ordered InSb<sub>0.25</sub>As<sub>0.75</sub> [P-43m] was studied in PBE (remark: doubtful: it includes the strain energy of another functional's geometry), where its ΔH<sub>mix</sub> relative to InAs (F-43m) and InSb (F-43m) equals 16.71 meV atom⁻¹.